Calculated properties

According to r²SCAN+rVV10 with HSE06 band edges, a Li self-interstitial in LiTlS [P4/nmm] has a transition level above valence band (+1/0) of 1.51 eV and a transition level below conduction band (+1/0) of 0.00 eV. At the r²SCAN with HSE06 band edges level, a N substitutional on O in tetragonal YTaO₄ [I4₁/a] (remark: further charges may be stable) shows a transition level above valence band (+3/+2) of 1.12 eV, a transition level below conduction band (+3/+2) of 4.93 eV, a transition level above valence band (+2/0) of 1.89 eV, a transition level below conduction band (+2/0) of 4.16 eV, a transition level above valence band (0/-1) of 1.92 eV and a transition level below conduction band (0/-1) of 4.14 eV. According to r²SCAN with HSE06 band edges, a Co substitutional on Ga in chalcopyrite AgGaSe₂ has a transition level above valence band (0/-1) of 0.51 eV and a transition level below conduction band (0/-1) of 0.89 eV. According to r²SCAN+rVV10 with HSE06 band edges, a Te self-interstitial in Au₃NbTe₄ [P-43m] has a transition level above valence band (+2/0) of 0.18 eV, a transition level below conduction band (+2/0) of 1.40 eV, a transition level above valence band (0/-1) of 0.89 eV and a transition level below conduction band (0/-1) of 0.69 eV. At the DD-RSH-CAM level, interstitial H in ordered MgSe₀.₅S₀.₅ [R-3m] shows a transition level above valence band (+1/-1) of 2.44 eV and a transition level below conduction band (+1/-1) of 0.97 eV. According to HSE, interstitial H in ZrAuIn [F-43m] (remark: further charges may be stable) has a transition level above valence band (+1/-1) of 0.62 eV and a transition level below conduction band (+1/-1) of 0.06 eV. According to DD-RSH-CAM, a missing As atom in chalcopyrite GaAs₀.₅P₀.₅ [I-42d] (remark: further charges may be stable) has a transition level above valence band (-2/-3) of 1.99 eV and a transition level below conduction band (-2/-3) of 0.14 eV. According to HSE, a N substitutional on O in Mg₃WO₆ [R-3] (18f site, fractional coordinates 0.02, 0.19, 0.89) has a transition level above valence band (+3/+2) of 0.76 eV, a transition level below conduction band (+3/+2) of 4.05 eV, a transition level above valence band (+2/+1) of 1.81 eV, a transition level below conduction band (+2/+1) of 3.00 eV, a transition level above valence band (+1/-1) of 1.94 eV and a transition level below conduction band (+1/-1) of 2.87 eV. According to r²SCAN with HSE06 band edges, a Dy substitutional on Cu in CuGePS [R3m] (remark: further charges may be stable; 4f levels left out) has a transition level above valence band (+2/+1) of 0.54 eV, a transition level below conduction band (+2/+1) of 0.10 eV, a transition level above valence band (+1/0) of 0.62 eV and a transition level below conduction band (+1/0) of 0.03 eV. At the r²SCAN with HSE06 band edges level, an Al substitutional on Mg in ordered Mg₀.₂Zn₀.₈S [P3m1] (1a site at (0, 0, 0.2)) shows a transition level above valence band (+1/0) of 3.40 eV and a transition level below conduction band (+1/0) of 0.05 eV. At the HSE level, Ca on Ga's site in beta-Ga2O3 [C2/m] shows a transition level above valence band (+1/0) of 0.45 eV, a transition level below conduction band (+1/0) of 3.74 eV, a transition level above valence band (0/-1) of 0.77 eV and a transition level below conduction band (0/-1) of 3.42 eV. According to DD-RSH-CAM, interstitial H in orthorhombic Y₂TiO₅ has a transition level above valence band (+1/-1) of 4.77 eV and a transition level below conduction band (+1/-1) of 2.14 eV.